Calculated properties

Q: What does ωB97M-V//ωB97X-D3(BJ) give for gas-phase negative ion formation via e⁻ + H2Se → SeH + H⁻ (remark: not checked against measurements)?
A: The thermochemical threshold energy at 0 K is 2.49 eV.

Q: What does r2SCAN-D4//ωB97X-D3(BJ) give for the gas-phase dissociative ionization e⁻ + WF5(OtBu) → WF4(OtBu) + F⁺ + 2 e⁻ (remark: not checked against measurements)?
A: The thermochemical threshold energy at 0 K is 22.98 eV.

Task: estimate the B2GP-PLYP-D3(BJ)//ωB97X-D3(BJ) result for gas-phase negative ion formation via e⁻ + GeF3I → GeF2I + F⁻ (remark: not checked against measurements).
Answer: thermochemical threshold energy at 0 K 1.74 eV

Task: estimate the CCSD(T)//ωB97X-D3(BJ) result for the gas-phase EI fragmentation HfF2Cl2 + e⁻ → [HfFCl2]⁺ + F + 2e⁻ (remark: not checked against measurements).
Answer: thermochemical threshold energy at 0 K 14.78 eV

Q: What does B2GP-PLYP-D3(BJ)//ωB97X-D3(BJ) give for the gas-phase dissociative ionization e⁻ + HfBr(NMe2) → Hf(NMe2)⁺ + Br + 2 e⁻ (remark: not checked against measurements; the spin-orbit correction may lower a closed shell slightly too much)?
A: The thermochemical threshold energy at 0 K is 10.44 eV.

Task: estimate the r2SCAN-D4//ωB97X-D3(BJ) result for the dissociative (e,2e) reaction of gas-phase CH2FCN leading to neutral CHFCN and the H⁺ ion (parent molecule: fluoroacetonitrile).
Answer: thermochemical threshold energy at 0 K 17.20 eV

Task: estimate the B2GP-PLYP-D3(BJ)//ωB97X-D3(BJ) result for the gas-phase ion-pair dissociation e⁻ + OCH2CF3 → CF3CH2⁺ (rearranged) + O⁻ + e⁻ (parent molecule: 2,2,2-trifluoroethoxyl radical) (remark: not checked against measurements).
Answer: thermochemical threshold energy at 0 K 11.37 eV

Task: estimate the PBE0-D3(BJ)//ωB97X-D3(BJ) result for the gas-phase dissociative electron attachment e⁻ + LaH(vinyl)2 → La(vinyl)2 + H⁻ (remark: not checked against measurements).
Answer: thermochemical threshold energy at 0 K 2.26 eV

Task: estimate the B2GP-PLYP-D3(BJ)//ωB97X-D3(BJ) result for the gas-phase dissociative ionization e⁻ + PH2(OtBu) → PH2 + OtBu⁺ (rearranged) + 2 e⁻ (remark: not checked against measurements).
Answer: thermochemical threshold energy at 0 K 9.16 eV

Q: What does r2SCAN-D4//ωB97X-D3(BJ) give for the gas-phase dissociative electron attachment e⁻ + AlMe3(AsH3) → AlMe3⁻ + AsH3 (remark: not checked against measurements)?
A: The thermochemical threshold energy at 0 K is 0.28 eV.

Task: estimate the r2SCAN-D4//ωB97X-D3(BJ) result for gas-phase negative ion formation via e⁻ + SbCl5 → SbCl4 + Cl⁻ (remark: not checked against measurements).
Answer: thermochemical threshold energy at 0 K -1.26 eV

Q: What does ωB97M-V//ωB97X-D3(BJ) give for the gas-phase dissociative ionization e⁻ + RhMe(CO)2 → Rh(CO)2 + CH3⁺ + 2 e⁻ (remark: not checked against measurements)?
A: The thermochemical threshold energy at 0 K is 12.01 eV.

Q: What does r2SCAN-D4//ωB97X-D3(BJ) give for the gas-phase ion-pair formation e⁻ + SnH3(NHtBu) → SnH3⁻ + NHtBu⁺ (rearranged) + e⁻ (remark: not checked against measurements)?
A: The thermochemical threshold energy at 0 K is 5.81 eV.

Task: estimate the r2SCAN-D4//ωB97X-D3(BJ) result for the gas-phase ion-pair dissociation e⁻ + RhOBr → RhO⁺ + Br⁻ + e⁻ (remark: not checked against measurements).
Answer: thermochemical threshold energy at 0 K 8.54 eV

Q: What does B2GP-PLYP-D3(BJ)//ωB97X-D3(BJ) give for the gas-phase dissociative ionization e⁻ + AlH(OSiMe3) → AlH⁺ + OSiMe3 + 2 e⁻ (remark: not checked against measurements)?
A: The thermochemical threshold energy at 0 K is 12.52 eV.

Q: What does PBE0-D3(BJ)//ωB97X-D3(BJ) give for the gas-phase dissociative electron attachment e⁻ + SnCl(OEt) → Sn(OEt)⁻ + Cl (remark: not checked against measurements)?
A: The thermochemical threshold energy at 0 K is 3.15 eV.

Q: What does B2GP-PLYP-D3(BJ)//ωB97X-D3(BJ) give for the gas-phase dissociative ionization e⁻ + InMe(SiH3) → InMe + SiH3⁺ + 2 e⁻ (remark: not checked against measurements)?
A: The thermochemical threshold energy at 0 K is 9.08 eV.

Q: What does PBE0-D3(BJ)//ωB97X-D3(BJ) give for the gas-phase dissociative electron attachment e⁻ + MoO2MeCl → Mo(O)MeCl⁻ + O (remark: not checked against measurements)?
A: The thermochemical threshold energy at 0 K is 4.79 eV.

Q: What does PBE0-D3(BJ)//ωB97X-D3(BJ) give for the gas-phase dissociative ionization e⁻ + Mo(C4H6)(CO)3 → Mo(CO)3⁺ + 1,3-C4H6 + 2 e⁻ (ligand: butadiene) (remark: not checked against measurements)?
A: The thermochemical threshold energy at 0 K is 10.40 eV.

Q: What does CCSD(T)//ωB97X-D3(BJ) give for the gas-phase ion-pair dissociation e⁻ + SbO(OH)2 → Sb(OH)2⁺ + O⁻ + e⁻ (remark: not checked against measurements)?
A: The thermochemical threshold energy at 0 K is 9.22 eV.

Task: estimate the ωB97M-V//ωB97X-D3(BJ) result for the electron-induced breakup of a free RhI4 molecule into structurally rearranged RhI3⁺, a neutral iodine atom and 2 outgoing electrons (remark: not checked against measurements; a ground state's spin is unsure).
Answer: thermochemical threshold energy at 0 K 9.84 eV

Q: What does B2GP-PLYP-D3(BJ)//ωB97X-D3(BJ) give for dissociative electron attachment to gas-phase PtO2 yielding PtO⁻ + O (remark: not checked against measurements)?
A: The thermochemical threshold energy at 0 K is 3.33 eV.

Task: estimate the PBE0-D3(BJ)//ωB97X-D3(BJ) result for gas-phase negative ion formation via e⁻ + C3H6 → CH3CHCH + H⁻ (parent molecule: propene) (remark: not checked against measurements).
Answer: thermochemical threshold energy at 0 K 4.00 eV

Q: What does B2GP-PLYP-D3(BJ)//ωB97X-D3(BJ) give for the gas-phase dissociative ionization e⁻ + GeCl(NH2)2 → Ge(NH2)2⁺ + Cl + 2 e⁻ (remark: not checked against measurements)?
A: The thermochemical threshold energy at 0 K is 10.63 eV.

Q: What does PBE0-D3(BJ)//ωB97X-D3(BJ) give for gas-phase negative ion formation via e⁻ + C2F3 → CF2C + F⁻ (parent molecule: trifluorovinyl radical) (remark: not checked against measurements)?
A: The thermochemical threshold energy at 0 K is 1.56 eV.

Task: estimate the r2SCAN-D4//ωB97X-D3(BJ) result for the gas-phase dissociative ionization e⁻ + Co(MeCp)2 → Co(MeCp) + MeCp⁺ + 2 e⁻ (remark: not checked against measurements; a ground state's spin is unsure).
Answer: thermochemical threshold energy at 0 K 11.89 eV

Q: What does PBE0-D3(BJ)//ωB97X-D3(BJ) give for the gas-phase dissociative ionization e⁻ + InMe2(NCO) → InMe(NCO)⁺ + CH3 + 2 e⁻ (remark: not checked against measurements)?
A: The thermochemical threshold energy at 0 K is 9.53 eV.

Q: What does r2SCAN-D4//ωB97X-D3(BJ) give for the gas-phase dissociative ionization e⁻ + RhCp(py) → Rh(py)⁺ (rearranged) + Cp + 2 e⁻ (py: pyridine) (remark: not checked against measurements)?
A: The thermochemical threshold energy at 0 K is 10.11 eV.

Q: What does CCSD(T)//ωB97X-D3(BJ) give for the gas-phase dissociative ionization e⁻ + SiHMeCl → SiHCl⁺ + CH3 + 2 e⁻ (remark: not checked against measurements)?
A: The thermochemical threshold energy at 0 K is 11.58 eV.

Q: What does r2SCAN-D4//ωB97X-D3(BJ) give for the gas-phase ion-pair formation e⁻ + CF3COOH → CF3CO⁺ + OH⁻ + e⁻ (parent molecule: trifluoroacetic acid) (remark: not checked against measurements)?
A: The thermochemical threshold energy at 0 K is 11.68 eV.

Q: What does ωB97M-V//ωB97X-D3(BJ) give for the gas-phase electron-impact dissociative ionization BH(OH) + e⁻ → OH⁺ + BH + 2e⁻ (remark: not checked against measurements)?
A: The thermochemical threshold energy at 0 K is 18.50 eV.

Task: estimate the B2GP-PLYP-D3(BJ)//ωB97X-D3(BJ) result for the gas-phase dissociative ionization e⁻ + Al(hfac) → Al⁺ + hfac + 2 e⁻ (hfac: hexafluoroacetylacetonato) (remark: not checked against measurements).
Answer: thermochemical threshold energy at 0 K 11.30 eV